Formula & Space group & Case & Method & Remark & Result \\
\hline
YRhGe₃ & I4mm, no. 107 & - & PET-MAD-S 1.6 (machine-learned potential) & without LO-TO splitting & top optical phonon 278 cm-1 \\
SrMgPCl & P3m1, no. 156 & - & TPSSh & - & theoretical band gap 2.8 eV \\
C15 TiCo₂ & - & (110)-plane biaxial strain: +1% & HSE12 & - & lowest optical phonon at the zone centre (negative if imaginary) -108.6 cm⁻¹ \\
Ta2Nb2MoP5 & P-6m2 & - & r2SCAN & - & density of states within about 0.2 eV of the Fermi level 0.252 states/eV per atom \\